Computed values

According to a mean-field microkinetic model on rev-vdW-DF2 (worse than guessing on published processes), two-step (AB) thermal ALD of Rh on single-crystal Rh(111), A = RhCl₃, B = O₂ (doses: 10 Pa for 2 s then 100 Pa for 10 s, with 5 s purges) (remark: this model missed its lab check; no growth of Rh, with solid RhO2 favoured; that may be false, as this functional puts deposition too far uphill; growth may be false, as a reactant would probably just condense) has a net Rh growth per cycle (100 °C) of 0.00 atoms/nm², a net Rh growth per cycle (200 °C) of 0.00 atoms/nm² and a net Rh growth per cycle (300 °C) of 0.00 atoms/nm².